We ran r2SCAN+U on Fe2 O9 Sr4 Tl1 [#42] and found that its average volume of thallium atoms by Bader partitioning is 18.8 Å³, its average volume of strontium atoms by Bader partitioning is 15.9 Å³, its average volume of iron atoms by Bader partitioning is 7.2 Å³ and its average volume of oxygen atoms by Bader partitioning is 13.6 Å³.
When Cl1 I2 La1 [#63] is calculated with r2SCAN+rVV10, the average QTAIM charge of La is 1.95 e, the average QTAIM charge of I is -0.62 e and the average QTAIM charge of Cl is -0.72 e.
When As2 Hf1 Mg1 [#166] is calculated with DFT (r2SCAN), the elastic stiffness C11 is 162 GPa, the elastic stiffness C12 is 44.0 GPa, the elastic stiffness C13 is 54.6 GPa, the elastic stiffness C33 is 139 GPa, the elastic stiffness C44 is 46.6 GPa and the elastic stiffness C14 is 8.6 GPa.
We ran DFT (r2SCAN) on As2 Mg2 Pd5 [#123] and found that its average QTAIM charge of Mg is 1.62 e, its average QTAIM charge of Pd is -0.55 e and its average QTAIM charge of As is -0.24 e.
When Li1 Ni1 O4 Pt1 [#74] is calculated with r2SCAN+U shifted to the HSE06 gap, the calculated absorption edge offset above Eg is 0.44 eV, the direct absorption edge (α = 10 μm⁻¹) is 2.08 eV, the direct absorption coefficient at 589 nm is 14 per μm and the photovoltaic efficiency limit of a 0.5 μm film from direct optical transitions is 15.9 %.
We ran DFT (r2SCAN) on Ca5 Mg1 Sr2 [#139] and found that its heat of formation is 0.02 eV per atom.
When K4BaP2S8 [Ibam] is calculated with hybrid DFT (HSE06), the calculated bandgap energy is 3.96 eV.
We ran r2SCAN+rVV10 on plutonium(V) fluoride (PuF₅) [#87] and found that its hole effective mass mh* in the (001) plane is 38 m_e.
We ran r2SCAN+rVV10 on C₁₃H₁₃ClN₂O [#2] and found that its energy above the hull (EAH) is 169 meV per atom, its energy of cohesion is 4.98 eV per atom and its crystal density is 1.52 g/cm³.
We ran r2SCAN+rVV10 on C16H14CoN8 [P21/c] and found that its average volume of cobalt atoms by Bader partitioning is 8.9 Å³, its average volume of carbon atoms by Bader partitioning is 9.8 Å³, its average volume of nitrogen atoms by Bader partitioning is 17.5 Å³ and its average volume of hydrogen atoms by Bader partitioning is 6.7 Å³.
We ran DFT (r2SCAN) on V3MoRh4 [Pmma] and found that its average QTAIM charge of V is 1.06 e, its average QTAIM charge of Mo is 0.56 e and its average QTAIM charge of Rh is -0.94 e.
We ran DFT (r2SCAN) on In4 Pt1 Rh1 [#123] and found that its rhodium electric field gradient (Vzz) is -0.43 ×10²¹ V/m², its EFG asymmetry parameter η at the Rh site is 0.00, its indium electric field gradient (Vzz) is -2.39 ×10²¹ V/m², its EFG asymmetry parameter η at the In site is 0.77, its magnitude of CQ(In) is 44.7 MHz and its position of the highest-frequency peak in the indium NQR spectrum is 7.08 MHz.
When YBiO2S [P21/m] is calculated with DFT (r2SCAN), the average QTAIM charge of Y is 2.18 e, the average QTAIM charge of Bi is 1.83 e, the average QTAIM charge of O is -1.33 e and the average QTAIM charge of S is -1.35 e.
When In1 Li4 O6 Ta1 [#5] is calculated with DFT (r2SCAN), the oxygen 2p occupation number per atom is 5.1 and the band center ε_2p − E_VBM of occupied O states is -1.78 eV.
We ran DFT (r2SCAN) on Co2 Sb2 V1 Y1 [#31] and found that its effective hole mass along the crystallographic c axis is 1.7 m_e, its hole eff. mass (a direction) is 2.6 m_e and its m*h,b is 5.0 m_e.
We ran DFT (r2SCAN) on Ir6 Ni1 Rh5 [#71] and found that its (ρλ)_max (worst transport axis) is 6.62 ×10⁻¹⁶ Ω m² and its current spin polarization is -33 %.